Calculated properties

| Compound | Symmetry | Case | Theory | Remark | Result |
|---|---|---|---|---|---|
| SnRuSr2O6 | I4/m | gallium substitutional on tin (Ga_Sn), 1 in 4 | r²SCAN | - | density of states N(E) averaged over approximately EF ± 0.4 eV 0.203 states/eV per atom; spin polarization ratio near the Fermi energy -98.62 %; M_tot per cell 9 μ_B; largest local spin magnetic moment μ_spin 1.283 μ_B |
| ReNbSi | P-62m | hafnium substitutional on niobium (Hf_Nb), 11.1% Hf | PBEsol | - | density of states N(E) averaged over approximately EF ± 0.4 eV 0.521 states/eV per atom |
| ReSnS3Se | P3m1 | tungsten substitutional on tin (W_Sn), 1 in 4 | vdW-DF-cx | - | density of states N(E) averaged over approximately EF ± 0.4 eV 0.459 states/eV per atom |
| pyrite-type gold diantimonide | - | germanium substitutional on antimony (Ge_Sb), 1 in 16 | PBEsol | - | density of states N(E) averaged over approximately EF ± 0.4 eV 0.435 states/eV per atom |
| CdI2-type iron(II) bromide | - | antimony substitutional on iron (Sb_Fe), 25% Sb | r²SCAN | - | density of states N(E) averaged over approximately EF ± 0.4 eV 0.315 states/eV per atom; spin polarization ratio near the Fermi energy -97.63 %; M_tot per cell 11 μ_B; largest local spin magnetic moment μ_spin 3.267 μ_B |
| Cu2SeTe | Pmm2 | gallium substitutional on copper (Ga_Cu) (8-fold site), 1 in 16 | r²SCAN | - | density of states N(E) averaged over approximately EF ± 0.4 eV 0.364 states/eV per atom |
| 211 MAX phase AlZr2C | - | neutral zirconium antisite on the aluminum site (Zr_Al), 32-atom cell | r²SCAN | - | density of states N(E) averaged over approximately EF ± 0.4 eV 0.448 states/eV per atom |
| Si4C3Ge | P-43m | - | PBE+rVV10L | doubtful | density of states N(E) averaged over approximately EF ± 0.4 eV 0.118 states/eV per atom |
| lautite (CuAsS) | - | - | r2SCAN+SOC | - | density of states N(E) averaged over approximately EF ± 0.4 eV 0.072 states/eV per atom |
| Ga2Mn6CN | P4/mmm | copper substitutional on manganese (Cu_Mn) (next to 2 N), 16.7% Cu | PBE | - | density of states N(E) averaged over approximately EF ± 0.4 eV 0.748 states/eV per atom; spin polarization ratio near the Fermi energy -20.59 %; M_tot per cell 7.344 μ_B; largest local spin magnetic moment μ_spin 2.046 μ_B |
| Pd2LaGe2 | I4/mmm | neutral lanthanum antisite on the palladium site (La_Pd), 25-atom cell | PBE | - | density of states N(E) averaged over approximately EF ± 0.4 eV 0.476 states/eV per atom |
| Ru2LaP2 | I4/mmm | - | PBE | - | density of states N(E) averaged over approximately EF ± 0.4 eV 0.503 states/eV per atom |
| Al5W | P6322 | neutral vacancy on the aluminum sublattice (V_Al) (site 1 of 3), 48-atom cell | r2SCAN+rVV10 | - | density of states N(E) averaged over approximately EF ± 0.4 eV 0.204 states/eV per atom |
| Sn3Fe6SiGe2 | P3m1 | - | LAK | - | density of states N(E) averaged over approximately EF ± 0.4 eV 0.437 states/eV per atom; spin polarization ratio near the Fermi energy -2.33 %; largest local spin magnetic moment μ_spin 2.521 μ_B |
| Pb2Si2GeC3 | Fmm2 | - | vdW-DF-cx | - | density of states N(E) averaged over approximately EF ± 0.4 eV 0.287 states/eV per atom |
| Al2Ru4NbTi | P4/mmm | gallium substitutional on aluminum (Ga_Al) (site 1 of 2), 1 in 8 | r²SCAN | - | density of states N(E) averaged over approximately EF ± 0.4 eV 0.605 states/eV per atom |